First-principles data

Compound & Space group & Method & B0 [GPa] \\
\hline
LaAuSe2 & Pnnm, #58 & DFT (PBEsol) & 44 \\
Rb2SeBr4 & I4/mmm, #139 & BLYP & 7 \\
ScNbCr4 & F-43m & DFT (PBEsol) & 205 \\
Ge4SSeTe2 & R3m & MACE-MPA-0 (machine-learned potential) & 28 \\